When the (11-21) surface of LuCo3Be2 (P6/mmm) is calculated with GGA-PBEsol, the surface formation energy is 2.45 J m-2. We ran vdW-DF-cx on BiInS3 (P21/m) and found that its cell volume per atom is 24.6 Å³ per atom.